DyPd2Sn [Fm-3m]
functional: SOGGA
net magnetization: 1.2 μB per atom

ScNi6P4 [P-6m2], neutral vacancy on the Ni sublattice (V_Ni) (11-fold site), 33-atom cell
functional: mTASK
density of electronic states g(E) within roughly 0.4 eV on either side of the Fermi level: 0.448 states/eV per atom

PtS [P42/m], substitutional Zn impurity at the Pt site (Zn_Pt) (site 3 of 3), 1 in 16
functional: r²SCAN
cell parameter a: 6.450 Å
lattice constant c: 6.653 Å
⟨d⟩ from the doped site to its 4 NNs: 2.449 Å
atomic volume change ΔΩ/Ω_0: 0.561 %

Ca2PbBr6, substitutional Se impurity at the Br site (Se_Br) (next to 1 Ca and 2 Pb) in a sheet, 1 in 18
functional: GGA-PBEsol
substitution energy: 2.5 eV

B6N5P [Pmm2], neutral vacancy on the B sublattice (V_B) (site 2 of 4), 48-atom cell
functional: HSE
calculated widest DOS gap near the Fermi level E_F: 0.749 eV
calculated occupied-unoccupied gap: 0.000 eV

Sn2GeSiO8 [Imm2], Pb substituting for Sn (site 2 of 2), 1 in 8
functional: HSE
calculated widest DOS gap near the Fermi level E_F: 3.477 eV
calculated occupied-unoccupied gap: 3.477 eV

CdHg3Mg2O6 [P1]
functional: r²SCAN
remark: doubtful: the gap is so narrow that the bands may be inverted
hole effective mass (harmonic mean over directions): 0.324 mₑ

InGaSTe [P-3m1]
functional: MACE-MPA-0+D3(BJ) (machine-learned potential)
lowest optical-branch frequency at the BZ center (negative for an imaginary mode): 13.96 cm⁻¹

Ba3ZrCr2O9 [P-3m1], neutral interstitial H (H_i), 30-atom cell, from the pure elements
functional: SOGGA
remark: doubtful: it includes the strain energy of another functional's geometry
formation enthalpy: 2.5 eV

Sr2PtNi3Sb4 [P-4m2], neutral Sb-on-Ni antisite (Sb_Ni) (5-fold site), 30-atom cell, from the pure elements
functional: GGA-PBEsol
formation enthalpy: 1.7 eV

CsAgCl3 [I4/mmm], neutral vacancy on the Cl sublattice (V_Cl) (5-fold site), 40-atom cell
functional: HSE12s
density of electronic states g(E) within roughly 0.4 eV on either side of the Fermi level: 0.203 states/eV per atom

Ba7Tl12Zn2S14 [P1], far pair
functional: HISS
remark: doubtful: it includes the strain energy of another functional's geometry
defect–defect interaction energy (negative if attractive): -0.631 eV

Mo2SSeTe2, neutral Mo vacancy (next to 1 S, 2 Se and 3 Te) in a sheet, 36-atom cell
functional: r2SCAN+D3(BJ)
M_tot per cell: 1.999 μB
largest single-site spin moment (m_max): 0.379 μB

Ti5ZnGa2 [C2/m], substitutional Au impurity at the Zn site (Au_Zn), 1 in 4
functional: r²SCAN
density of electronic states g(E) within roughly 0.4 eV on either side of the Fermi level: 0.919 states/eV per atom

Cd4HgS4Se (010) [Imm2], 4.2 Å film
functional: HSE
electron affinity (EA): 3.6 eV

CaPd2Sn [Pna21], (100) surface, 7.5 Å film
functional: r²SCAN
average distance from each atom to its closest neighbor: 2.711 Å
extent of the slab's atomic coordinates along the surface normal: 6.420 Å
min. internuclear distance: 2.597 Å

B3 ZnO, substitutional Pt impurity at the Zn site (Pt_Zn), 1 in 16
functional: r²SCAN
substitution energy: 5.7 eV

Zn2TiO4 [Imma], substitutional Li impurity at the Zn site (Li_Zn) (4-fold site), 1 in 8
functional: r²SCAN
cell parameter a: 5.867 Å
unit-cell edge length b: 5.930 Å
lattice constant c: 8.696 Å
⟨d⟩ from the doped site to its 4 NNs: 2.008 Å
atomic volume change ΔΩ/Ω_0: -0.429 %

Sc4CoCu3 (110) [P4/mmm], 4.5 Å film
functional: HISS
work function Φ: 3.5 eV

SrMg2PtIn [I4mm]
functional: WC
density of electronic states g(E) within roughly 0.2 eV on either side of the Fermi level: 0.535 states/eV per atom

Nb2Te [C2/m], (110) surface, 10.2 Å film
functional: HISS
calculated energy gap: 0.0 eV

TaSn3S4Se4 [Pm], nanosheet, 2 layers
functional: r2SCAN+D3(BJ)
remark: doubtful
density of electronic states g(E) within roughly 0.2 eV on either side of the Fermi level: 0.221 states/eV per atom

Ti4GaC2 [Cmcm], neutral Ga-on-C antisite (Ga_C), 42-atom cell
functional: r²SCAN
average displacement of first-nearest-neighbor atoms away from the defect site: 0.225 Å
greatest distance moved by any host atom: 0.341 Å

Mg3Y3RhCuZn [P3], substitutional La impurity at the Y site (La_Y), 1 in 9
functional: r²SCAN
density of electronic states g(E) within roughly 0.4 eV on either side of the Fermi level: 0.736 states/eV per atom